{"formula": "(100)-oriented Li2 Sn5 surface", "sg": "P4/mbm, no. 127", "case": "thickness t = 15.2 Å", "xc": "WC", "density of states within about 0.2 eV of the Fermi energy [states/eV per atom]": 0.345}
{"formula": "Li3InGa", "case": "(11-20) film, about 9 Å thick", "xc": "PBE", "density of states within about 0.2 eV of the Fermi energy [states/eV per atom]": 0.304}
{"formula": "Al2 Cu2 Pt1", "sg": "C2/m, no. 12", "xc": "PBEsol", "density of states within about 0.2 eV of the Fermi energy [states/eV per atom]": 0.300}
{"formula": "FeSi-type AuBe", "xc": "AM05", "density of states within about 0.2 eV of the Fermi energy [states/eV per atom]": 0.258}
{"formula": "(11-20)-oriented Cu1 Ni1 surface", "sg": "P-6m2, no. 187", "case": "thickness t = 8.6 Å", "xc": "r2SCAN", "density of states within about 0.2 eV of the Fermi energy [states/eV per atom]": 0.725, "spin polarisation of the electronic states near the Fermi level [%]": -58.54, "maximum local spin moment [μ_B]": 0.797}
{"formula": "Mo1 Se3 Y1", "sg": "P3m1, no. 156", "case": "two-dimensional crystal, number of layers: 2", "xc": "PBE+D3(BJ)", "density of states within about 0.2 eV of the Fermi energy [states/eV per atom]": 0.481, "spin polarisation of the electronic states near the Fermi level [%]": 3.63, "maximum local spin moment [μ_B]": 1.073}
{"formula": "(11-20)-oriented As2 Cd1 Sn1 surface", "sg": "R-3m, no. 166", "case": "thickness t = 8.0 Å", "xc": "PBEsol", "density of states within about 0.2 eV of the Fermi energy [states/eV per atom]": 0.447}
{"formula": "Ge2 Ni1 Pt1", "sg": "P21/m, no. 11", "xc": "r2SCAN", "density of states within about 0.2 eV of the Fermi energy [states/eV per atom]": 0.346}
{"formula": "Li", "sg": "Fm-3m", "case": "(001) surface, 19.4 Å film", "xc": "PBEsol", "density of states within about 0.2 eV of the Fermi energy [states/eV per atom]": 0.495}
{"formula": "(110)-oriented Hf1 Si4 Ti1 surface", "sg": "F222, no. 22", "case": "thickness t = 6.3 Å", "xc": "PBE", "density of states within about 0.2 eV of the Fermi energy [states/eV per atom]": 0.519}
{"formula": "(11-20)-oriented Au1 Bi1 Cu1 Sn1 surface", "sg": "P3m1, no. 156", "case": "thickness t = 8.9 Å", "xc": "PBE", "density of states within about 0.2 eV of the Fermi energy [states/eV per atom]": 0.444}
{"formula": "LaNi2Ge2", "sg": "I4/mmm", "xc": "PBEsol", "density of states within about 0.2 eV of the Fermi energy [states/eV per atom]": 0.786}
{"formula": "cuprostibite (Cu2Sb)", "xc": "PBE+D3(BJ)", "density of states within about 0.2 eV of the Fermi energy [states/eV per atom]": 0.315}
{"formula": "Co1 Mo1 S2 Se2", "sg": "Cm, no. 8", "xc": "r2SCAN+rVV10", "density of states within about 0.2 eV of the Fermi energy [states/eV per atom]": 0.682}
{"formula": "Hf3Sb", "sg": "P63/mmc", "case": "(0001) surface, 10.3 Å film", "xc": "PBE", "density of states within about 0.2 eV of the Fermi energy [states/eV per atom]": 0.759}
{"formula": "(001)-oriented Ge1 Si1 Ti1 surface", "sg": "P2/c, no. 13", "case": "thickness t = 6.3 Å", "xc": "PBEsol", "density of states within about 0.2 eV of the Fermi energy [states/eV per atom]": 0.483}